Simulation summary

BaZn2(BO3)2 [P-1] / r²SCAN / 2p orbital population per O atom (occupied states) 5.2 / occupied O 2p band center relative to the valence band maximum -2.87 eV
PdPt₂Ag₆ [No. 12] / r²SCAN / 4d orbital population per Pd atom (occupied states) 9.6 / centre of gravity of the occupied Pd 4d states with respect to the Fermi energy -2.07 eV / 5d orbital population per Pt atom (occupied states) 9.2 / centre of gravity of the occupied Pt 5d states with respect to the Fermi energy -2.47 eV / 4d orbital population per Ag atom (occupied states) 9.9 / centre of gravity of the occupied Ag 4d states with respect to the Fermi energy -4.51 eV
C₂₀H₃₄N₄O₈ [No. 2] / r2SCAN+rVV10 / 2p orbital population per C atom (occupied states) 2.8 / occupied C 2p band center relative to the valence band maximum -4.59 eV / 1s orbital population per H atom (occupied states) 0.6 / occupied H 1s band center relative to the valence band maximum -5.42 eV / 2p orbital population per O atom (occupied states) 4.8 / occupied O 2p band center relative to the valence band maximum -2.55 eV
Li₂ZrGeTe₄ [No. 10] / r2SCAN+rVV10 / 4d orbital population per Zr atom (occupied states) 2.8 / centre of gravity of the occupied Zr 4d states with respect to the Fermi energy -2.97 eV / 4s orbital population per Ge atom (occupied states) 1.9 / centre of gravity of the occupied Ge 4s states with respect to the Fermi energy -7.19 eV / 4p orbital population per Ge atom (occupied states) 2.1 / 5s orbital population per Te atom (occupied states) 1.8
Pt7InSi2 [I4/mmm] / r²SCAN / 5d orbital population per Pt atom (occupied states) 9.0 / centre of gravity of the occupied Pt 5d states with respect to the Fermi energy -3.67 eV / 5s orbital population per In atom (occupied states) 1.1 / centre of gravity of the occupied In 5s states with respect to the Fermi energy -6.74 eV / 5p orbital population per In atom (occupied states) 2.1 / centre of gravity of the occupied In 5p states with respect to the Fermi energy -4.58 eV
Na₂SbAsTe₄ [No. 10] / r2SCAN+rVV10 / 4p orbital population per As atom (occupied states) 2.9 / occupied As 4p band center relative to the valence band maximum -4.04 eV / 5s orbital population per Te atom (occupied states) 1.8 / occupied Te 5s band center relative to the valence band maximum -10.81 eV / 5p orbital population per Te atom (occupied states) 4.5 / occupied Te 5p band center relative to the valence band maximum -2.25 eV
Ba₈AgAs₅ [No. 82] / r2SCAN+rVV10 / 4p orbital population per As atom (occupied states) 4.9 / occupied As 4p band center relative to the valence band maximum -0.72 eV
Sc₃NiIn₅ [No. 189] / r²SCAN / 5p orbital population per In atom (occupied states) 2.5 / centre of gravity of the occupied In 5p states with respect to the Fermi energy -3.03 eV
La₂AuGa₁₂ [No. 125] / r²SCAN / 4s orbital population per Ga atom (occupied states) 1.0 / centre of gravity of the occupied Ga 4s states with respect to the Fermi energy -6.79 eV / 4p orbital population per Ga atom (occupied states) 2.0 / centre of gravity of the occupied Ga 4p states with respect to the Fermi energy -3.70 eV
monoclinic Ta₆S / r²SCAN / 5d orbital population per Ta atom (occupied states) 4.0 / centre of gravity of the occupied Ta 5d states with respect to the Fermi energy -2.15 eV / 3p orbital population per S atom (occupied states) 4.3 / centre of gravity of the occupied S 3p states with respect to the Fermi energy -6.89 eV
Sc₃RuPt₂ [No. 123] / r²SCAN / 3d orbital population per Sc atom (occupied states) 1.8 / centre of gravity of the occupied Sc 3d states with respect to the Fermi energy -2.76 eV / 4d orbital population per Ru atom (occupied states) 7.5 / centre of gravity of the occupied Ru 4d states with respect to the Fermi energy -2.17 eV / 5d orbital population per Pt atom (occupied states) 9.0 / centre of gravity of the occupied Pt 5d states with respect to the Fermi energy -3.95 eV
C₆H₅ClN₂O [No. 14] / r2SCAN+rVV10 / 2p orbital population per N atom (occupied states) 3.9 / occupied N 2p band center relative to the valence band maximum -4.32 eV / 3p orbital population per Cl atom (occupied states) 5.0 / occupied Cl 3p band center relative to the valence band maximum -2.70 eV